DFT results

compound	functional	remark	reaction energy (each species adsorbed separately) [eV]
the reaction Zn(C2H5)* + RuF5* → Zn(C2H5)F* + RuF4* on Ru(0001)	optB88-vdW//rev-vdW-DF2	this method puts whole depositions too far uphill	-0.39